Calculated properties

Calculations on Al0.75Sc0.25N:Y (16.7 cat%), layered hexagonal structure with the layers fixed flat (pinned to the wurtzite polymorph's (0001) surface mesh, biaxial in-plane strain of 0%, cation disorder from a single Al28Sc12Y8N48 SQS) with r2SCAN+rVV10 (remark: not checked against measurements) yield an energy relative to the wurtzite film of 236.9 meV per formula unit.
With PBEsol, we obtain for a 2-atom Ta cluster on Si(100)-(2×1), with one H on each dimer atom (lowest form found, including any reaction with the surface) (remark: the same calculation in r2SCAN+rVV10 missed its lab check; it reacts with the surface, and a lower structure may well be missing) a binding energy per atom against isolated adatoms (positive if bound) of 0.75 eV, an energy per atom relative to the bulk metal of 2.27 eV and a binding energy per atom against free atoms (positive if bound) of 6.66 eV.
Calculations on a free-standing rock-salt (Fm-3m) MgO(100) slab with 8 cation layers ((2×2) cell, 1 NH3(ads)/35 Å² on each side) with PBEsol on r2SCAN+rVV10 geometries (remark: not checked against measurements; sensitive to the arrangement of H) yield a magnitude of the difference between its faces' vacuum levels of 0.00 eV.
Calculations on C on O's site next to a vacancy of O in monoclinic HfO2 [P21/c] (in its lowest form at each charge) with HSE06 (remark: not checked against measurements) yield a transition level above valence band (0/-1) of 4.54 eV, a pressure coefficient of the transition level's height above the valence band (0/-1) of 2 meV/GPa and a pressure coefficient of the transition level's depth below the conduction band (0/-1) of -2 meV/GPa.
With HSE06 ΔSCF on r2SCAN+rVV10 geometries, we obtain for a C atom (bonded to O and N; one of 4 alike) of gaseous tetrakis(isocyanato)silane (Si(NCO)4) (isolated molecule) a core-level C 1s binding energy (from the vacuum level, calibrated to one measured line) of 295.97 eV and a core-level C 1s binding-energy shift (relative to C bonded to 4 H in gaseous CH4) of 5.13 eV.
Calculations on hydrogen interstitial defect in a-Ga-Zn-O, Ga/Zn = 1/5 (150-atom cell, configuration 5) with HSE06 (relaxed in HSE06) (remark: a learned potential made the glass; not checked against measurements; the RPA puts such levels lower in energy) yield a transition level below conduction band (+1/-1, between each charge's most stable site, counting only the hydride at -1) of -0.65 eV and a transition level below conduction band (+1/-1, between each charge's most stable site) of -0.39 eV.
With r2SCAN ΔSCF on r2SCAN+rVV10 geometries, we obtain for a surface N atom (bonded to 2 H and Si, and to Al of the adsorbate; donating an H bond to N; level with the adsorbate-free surface's top heavy atom) beside intact adsorbed AlMe3 on β-Si3N4(0001) termination carrying 6.0 NH2 + 6.0 NH per nm² (θ = 0.67 nm⁻²) (remark: its lab check passed, but had no case like this) a core-level N 1s binding energy (from the vacuum level of the adsorbate-free surface, calibrated to one measured line) of 402.70 eV, a core-level N 1s binding-energy shift (relative to the substrate's own line) of 2.28 eV, an initial-state part of the N 1s shift (relative to the substrate's own line) of 1.52 eV and a final-state (screening) part of the N 1s shift (relative to the substrate's own line) of 0.76 eV.
Calculations on SnO2 (P42/mnm) with a substitutional niobium concentration of 1.7×10²¹ cm⁻³ (6.25% of the tin positions) (non-SOC calculation, ordered array of neutral impurities, host at its undoped r2SCAN lattice constants) with r2SCAN (remark: not checked against measurements) yield a calculated band gap of the undoped host of 1.787 eV.